DFT results

compound, symmetry, case, functional, remark, result
gamma-TiCu, No. 129, "(001) surface, 11.7 Å thick", PBEsol, -, DOS near EF (about ±0.2 eV) 1.114 states/eV per atom
Mg₃ZnIn₂, No. 189, "(010) surface, 5.0 Å thick", PBE, -, work function 3.94 eV
In3AlGa2S3Se3, Cm, "sheet, 1 layer", PBE0@PBE, doubtful, conduction band minimum below the vacuum level 3.62 eV
ZrSnSe₄, No. 74, -, PET-MAD-S 1.6 (machine-learned potential), -, average volume per atom 27.0 Å³/atom